Computed values

(100)-oriented monoclinic GaAlGeO5 surface (P21/c) by r²SCAN => surface energy γ 1.13 J/m2
(001)-oriented tetragonal VGa2Al surface (I-4m2) by r²SCAN+rVV10 => surface energy γ 1.96 J/m2
(110)-oriented cubic Pd7In surface (Fm-3m) by LDA => surface energy γ 2.02 J/m2
(111)-oriented monoclinic Nb6O surface (C2/m) by r²SCAN => surface energy γ 2.58 J/m2